Simulation summary

Compound; Symmetry; System; Method; Remark; Result
YNdTe2; R3m, rhombohedral; -; r2SCAN+rVV10; -; compression modulus 65 GPa
RhNbP; Pnma, orthorhombic; He_i; DFT-r2SCAN; in a cell of 24 atoms; "binding energy of an extra helium atom to the host lattice -3.87 eV; volume change on inserting one He atom 8.9 Å3"
CdCaSb2; Pnma, orthorhombic; Va_Cd^{0}; r2SCAN+rVV10; -; total magnetic moment change ΔM upon vacancy formation 0.00 μ_B
Zr15HfO32; I-42m, tetragonal; -; DFT-r2SCAN; -; E_form -3.72 eV atom⁻¹
UCl4F; I4/m, tetragonal; -; DFT-HSE06; -; "calculated smallest valence-to-conduction band separation at the same k-point 3.64 eV; calculated SOC-corrected band gap 3.24 eV"
ZrLaSb; P4/nmm, tetragonal; -; DFT-r2SCAN; -; "shear modulus G 37 GPa; E-modulus 95 GPa"
Ni9Ca5P7; P-6, hexagonal; -; r2SCAN+rVV10; -; total magnetic moment per atom 0.00 μB per atom
InPt7Ca2P3; I-4m2, tetragonal; -; DFT-r2SCAN; -; "calculated density 12.31 g/cm^3; decomposition energy ΔE_d (compound minus competing phases) -33 meV/atom; E_coh per atom 5.29 eV atom⁻¹; DOS at E_F 0.31 per eV per atom"